Computed values

CCCC adsorbed on Rh(111) by rev-vdW-DF2 -> shortest interfacial C–Rh bond, adsorbate C to surface Rh 2.01 Å, max. C-C bond length (adsorbate) 1.37 Å